First-principles data

| Compound | Case | Method | Remark | Result |
|---|---|---|---|---|
| α-cristobalite SiO2(101) with 4.9 single silanols per nm² | O atom (in C12H14O3Y; bonded to O and C; one of 2 alike) of the adsorbed product of the step O-Y(MeCp)2* + O3 → O-Y(MeCp)(MeCpO3)* (earlier: Y(MeCp)3 binds at O-H and loses MeCp as MeCpH), coverage 0.61 per nm² | r2SCAN ΔSCF on r2SCAN+rVV10 geometries | not checked against measurements; the product may have lower forms | O 1s initial-state shift vs O bound to O in gaseous O3 -1.16 eV |
| bare monoclinic HfO2(-111) | O atom (bonded to H and O, and to Hf of the surface; donating an H bond to O) of intact adsorbed H2O2, coverage 0.76 per nm² | r2SCAN ΔSCF on r2SCAN+rVV10 geometries | not checked against measurements; at best metastable, as a reacted form is lower | initial-state contribution to the O 1s core-level shift relative to O bonded to H and O in gaseous H2O2 0.16 eV |